First-principles data

When an added Sn atom (bonded to 5 O at 1.98 to 2.28 Å and 1 F at 2.10 Å; 4.1 Å into the amorphous InGaZnO4 from the interface) at Sn on Ga's site with added F (charge 0; 5.0 Å into the amorphous InGaZnO4 from the interface) in a stack of atomistic model 2 of the all-amorphous SiO2-on-InGaZnO4 stack is calculated with HSE (remark: one small model of the interface), the IAO partial charge on Sn in the ground state is 1.79 e.